{"formula": "TaScN₂O", "sg": "P4mm", "case": "external pressure of 10 GPa", "xc": "MACE-MPA-0 (machine-learned potential)", "bulk modulus [GPa]": 81}
{"formula": "Ga₂Mg₃O₆", "sg": "R3m", "xc": "SevenNet-l3i5 (machine-learned potential)", "bulk modulus [GPa]": 140}
{"formula": "Al₂Ga₂In₂SbN₅", "sg": "C2", "xc": "PET-MAD-S 1.6 (machine-learned potential)", "bulk modulus [GPa]": 131}
{"formula": "BiGaNi₂Hf₂", "sg": "P4̄m2", "xc": "r2SCAN", "bulk modulus [GPa]": 136}
{"formula": "Cd3HgZnS5", "sg": "R3m", "xc": "SevenNet-0 (machine-learned potential)", "bulk modulus [GPa]": 55}
{"formula": "rock-salt NaH", "xc": "PBEsol", "bulk modulus [GPa]": 24, "experimental value": "bulk modulus 19 GPa (NaCl)"}
{"formula": "Hg₃MgS₂Se₂", "sg": "R3m", "xc": "SevenNet-l3i5 (machine-learned potential)", "bulk modulus [GPa]": 45}
{"formula": "Co3PtNi2", "sg": "P2/m", "xc": "EAM (force field)", "bulk modulus [GPa]": 186}
{"formula": "RuNiCo₈Ir₂", "sg": "C2", "xc": "PET-OMat-S (machine-learned potential)", "bulk modulus [GPa]": 170}
{"formula": "Zn₃Cd₂Mg₃O₈", "sg": "Cm", "xc": "SevenNet-0 (machine-learned potential)", "bulk modulus [GPa]": 111}
{"formula": "ZnLi₂Br₂I₂", "sg": "P1", "xc": "r2SCAN", "bulk modulus [GPa]": 14}
{"formula": "Li₂MgSiS₄", "sg": "I4̄2m", "xc": "MACE-MPA-0 (machine-learned potential)", "bulk modulus [GPa]": 42}